Mg2Rh4InSn in P4/mmm by r2SCAN -> optical absorption per unit volume of a small spherical particle in water between 400 and 700 nm 18 μm²/μm³, optical absorption per unit volume of a small spherical particle in water between 700 and 1350 nm 5.7 μm²/μm³
Cs₇Au₅H₂ in Immm by r2SCAN -> optical absorption per unit volume of a small spherical particle in water between 400 and 700 nm 4.7 μm²/μm³, optical absorption per unit volume of a small spherical particle in water between 700 and 1350 nm 20 μm²/μm³
Y4SbTe3 in I4/mmm by r2SCAN+rVV10 -> optical absorption per unit volume of a small spherical particle in water between 400 and 700 nm 14 μm²/μm³, optical absorption per unit volume of a small spherical particle in water between 700 and 1350 nm 25 μm²/μm³
Ba₂Ru₄Ge₃As in Amm2 by r2SCAN -> optical absorption per unit volume of a small spherical particle in water between 400 and 700 nm 15 μm²/μm³, optical absorption per unit volume of a small spherical particle in water between 700 and 1350 nm 7.9 μm²/μm³
BaMg₃Ga₂ in Immm by r2SCAN -> optical absorption per unit volume of a small spherical particle in water between 400 and 700 nm 11 μm²/μm³, optical absorption per unit volume of a small spherical particle in water between 700 and 1350 nm 3.8 μm²/μm³
TaVCr4 in F-43m by r2SCAN -> optical absorption per unit volume of a small spherical particle in water between 400 and 700 nm 7.6 μm²/μm³, optical absorption per unit volume of a small spherical particle in water between 700 and 1350 nm 2.4 μm²/μm³
SrPdCu in Imma by r2SCAN -> optical absorption per unit volume of a small spherical particle in water between 400 and 700 nm 23 μm²/μm³, optical absorption per unit volume of a small spherical particle in water between 700 and 1350 nm 5.4 μm²/μm³
Ca₃Mg₉Pd₂ in Immm by r2SCAN -> optical absorption per unit volume of a small spherical particle in water between 400 and 700 nm 32 μm²/μm³, optical absorption per unit volume of a small spherical particle in water between 700 and 1350 nm 2.5 μm²/μm³
RuIr in Pmmn by r2SCAN -> optical absorption per unit volume of a small spherical particle in water between 400 and 700 nm 6.1 μm²/μm³, optical absorption per unit volume of a small spherical particle in water between 700 and 1350 nm 3.0 μm²/μm³
Ti₆PdAs₂ in P-62m by r2SCAN -> optical absorption per unit volume of a small spherical particle in water between 400 and 700 nm 14 μm²/μm³, optical absorption per unit volume of a small spherical particle in water between 700 and 1350 nm 3.9 μm²/μm³
TiNiZn in P-62m by r2SCAN -> optical absorption per unit volume of a small spherical particle in water between 400 and 700 nm 13 μm²/μm³, optical absorption per unit volume of a small spherical particle in water between 700 and 1350 nm 4.6 μm²/μm³
Pd₆AgAu₅ in Cmmm by r2SCAN -> optical absorption per unit volume of a small spherical particle in water between 400 and 700 nm 22 μm²/μm³, optical absorption per unit volume of a small spherical particle in water between 700 and 1350 nm 5.0 μm²/μm³